First-principles data

amorphous In-Ga-O with In:Ga = 3:1, O atom (neighbours Ga at 1.92 Å (which has 5 O), In at 2.11 Å (6 O), In at 2.14 Å (6 O), In at 2.63 Å (6 O); 2.02 Å from the defect) at an O vacancy (charge +1; the missing O was bonded to 3 In and 1 Ga; nearest metals Ga at 1.7 Å, In at 1.9 Å, In at 2.4 Å, In at 3.2 Å and Ga at 3.4 Å) by DFT-r2SCAN (remark: a learned potential made the glass; it may ionize in a larger cell; this form is never the stable one in HSE06) → local s spin magnetization inside the PAW sphere 0.005 electrons, p-electron spin moment of the atom within its PAW sphere 0.037 electrons
CCCHCHCHCC adsorbed on the Mo (110) facet by rev-vdW-DF2 → net Bader charge of the adsorbate -2.60 e, work function change upon adsorption at one adsorbate per 1.12 nm² -0.29 eV, harmonic ν_max of the adsorbate 3050 cm^-1
HZO (Pc, monoclinic), substitutional tungsten on the hafnium site (WHf), spin-polarized, total moment 1 μB at charge state -5 and 0 μB at charge state -6 by HISS (remark: one charge is never the lowest (negative U); the same atoms are lower as another defect; a lower electronic state was found; an unsure charge correction; such values missed their lab check) → relaxation energy in charge state -5, from the equilibrium geometry of charge state -6 1.13 eV, Huang–Rhys S of the final charge state -5 after a vertical transition at the geometry of charge state -6 48, effective harmonic phonon energy of the q = -5 potential energy curve in the -5/-6 configuration coordinate diagram 19 meV, relaxation energy in charge state -6, from the equilibrium geometry of charge state -5 1.23 eV, Huang–Rhys S of the final charge state -6 after a vertical transition at the geometry of charge state -5 39, effective harmonic phonon energy of the q = -6 potential energy curve in the -5/-6 configuration coordinate diagram 26 meV
bare Si(100), with buckled dimers (p(2×2)), surface Si atom (bonded to 3 Si, and to Cl of the adsorbate; 0.4 Å below the adsorbate-free surface's top heavy atom) beside reacted SiCl2 (split into ClSi (on Si) and Cl (on Si)), coverage 0.85 per nm² by r2SCAN ΔSCF on r2SCAN+rVV10 geometries (remark: its lab check passed, but had no case like this; other products may be lower) → Si 2p3/2 binding energy (referenced to the vacuum level of the adsorbate-free surface, calibrated to one measured line) 105.08 eV, binding energy offset of the silicon 2p3/2 photoemission peak from the substrate's own peak 0.84 eV, Si 2p3/2 CLS in the initial-state approximation, relative to the substrate peak 0.64 eV, final-state contribution to the Si 2p3/2 core-level shift relative to the substrate peak 0.20 eV
OH-terminated amorphous Al2O3 (7.2 OH nm⁻²), reaction O-H* + SiH3Cl → O-SiH2Cl* + H2, 1.11 nm² supercell by optB88-vdW//r2SCAN+rVV10 (remark: not checked against measurements; one patch of a glass that a learned potential made; other bonds change too; the slab has a lower form) → energy of the adsorbed products relative to the separated reactants -1.27 eV, overall reaction energy, separated reactants to separated products -1.22 eV, energy of desorption of the volatile product 0.06 eV
Si-terminated fluorite CoSi2(111) under a thin melt-quenched Al2O3 layer, layer of 51 atoms per nm², mean of 2 samples, cut with its top layer 0.77 Å above the next (Co) layer, 147 Å² surface cell by PBEsol + Boltzmann transport (remark: the same calculation in r2SCAN missed its lab check on pure metals; a learned potential made the layer) → 1 - p (0 for a specular surface) 0.826, surface-scattering contribution to the resistivity–thickness product per surface, thick-film limit 15.36 μΩ cm nm
CH2NC* → CH2* + CN* on the N-terminated ε-TaN(10-11) surface by rev-vdW-DF2 (remark: not checked against measurements) → reaction energy at infinite separation of the adsorbed species -0.87 eV
amorphous In-Ga-O with In:Ga = 1:5, H atom (of a hydroxyl; nearest O at 0.983 and 1.78 Å; its O has Ga at 1.83 Å (which has 4 O), Ga at 2.07 Å (5 O)) at interstitial H (charge +1; as a hydroxyl; nearest metals Ga at 2.3 Å, Ga at 2.6 Å, Ga at 2.6 Å, Ga at 2.7 Å and Ga at 2.9 Å) by DFT-r2SCAN (remark: such values missed their lab check, which had only other elements; a learned potential made the glass) → ²H quadrupole coupling constant C_Q 0.233 MHz, quadrupole asymmetry parameter η 0.12
Al3Ru2 (I4/mmm, tetragonal), randomly placed Al vacancies, 12.0 defects per 100 lattice sites, i.e. 20% of the Al sublattice by DFT-PBEsol (remark: the lattice partly rebuilt itself on relaxing; a cell changed shape, which a film might not allow; not fully relaxed) → root mean square deviation (RMSD) of atomic positions from the lattice sites 0.54 Å, largest principal strain against the perfect crystal at equal volume (in any cell, uncertain by up to 2 points) 9.6 %
amorphous Ta2O5 with 4.7 OH per nm², reaction O-H* + Hf(NO3)4 → O-Hf(NO3)3* + HNO3, 1.27 nm² cell by r2SCAN+rVV10 (remark: one patch of a glass that a learned potential made; the saddle may be that of another motion; the slab has a lower form) → zero-point energy correction to the transition-state energy relative to the separated reactants 0.05 eV
addition reaction MoO2Cl2 + NH3 → MoO(NH2)(OH)Cl2 in the gas phase by CCSD(T)//ωB97X-D3(BJ) (remark: not checked against measurements) → 298 K reaction enthalpy 36.1 kJ mol⁻¹
the gas-phase reaction Hf(MeCp)(NEt2)3 → Hf(MeCp)(NEt2)2 + NEt2 by PBE0-D3(BJ) (remark: not checked against measurements) → bond strength as the dissociation enthalpy at T = 298 K 351.3 kJ mol⁻¹, entropy of reaction at 298 K and 1 bar 228 J/(mol K)